Simulation summary

* hydroxylated monoclinic HfO₂(1̄11) surface (2.3 terminal OH/nm², 2.3 bridging OH/nm²), F atom (in F5W; bonded to W; F-W 1.85 Å) of the adsorbed product of the step O-H* + WF6 → O-WF5* + HF, 0.76 nm⁻² coverage: PBEsol ΔSCF on r²SCAN+rVV10 geometries (remark: its lab check passed, but had no case like this; the product may have lower forms) F 1s core-level binding energy (CLBE, from the surface's pre-adsorption vacuum level, aligned to one measured peak) 689.88 eV
* (2×2)-O/Ru(0001) (0.25 ML, hcp hollow), F atom (bonded to Hf; one of 2 alike) of intact adsorbed HfF4, 0.99 nm⁻² coverage: PBEsol ΔSCF on r²SCAN+rVV10 geometries (remark: its lab check passed, but had no case like this) BE(F 1s) relative to the Fermi edge with single-line experimental calibration 684.22 eV
* α-cristobalite SiO₂ (101) with silanol number αOH = 4.9 nm⁻² (single silanols), F atom (in C2H5F4W; bonded to W) of the adsorbed product of the step O-WF5* + BEt3 → O-WEtF4* + BEt2F (earlier: WF6 binds at O-H and loses F as HF), 0.61 nm⁻² coverage: PBEsol ΔSCF on r²SCAN+rVV10 geometries (remark: its lab check passed, but had no case like this; the product may have lower forms; less sure, as electrons probably drifted into a level that the hole pulls down) F 1s core-level binding energy (CLBE, from the surface's pre-adsorption vacuum level, aligned to one measured peak) 691.90 eV
* amorphous Al₂O₃ with 7.2 F atoms/nm², F atom (in F3Si; bonded to Si; one of 2 alike) of reacted SiF4 (split into F3Si (on Al, F and O) and F (on Al)), 0.90 nm⁻² coverage: r²SCAN ΔSCF on r²SCAN+rVV10 geometries (remark: its lab check passed, but had no case like this; one small patch, and a learned potential made the glass; the surface is metastable, as it has a lower form; other products may be lower) F 1s core-level binding energy (CLBE, from the surface's pre-adsorption vacuum level, aligned to one measured peak) 693.49 eV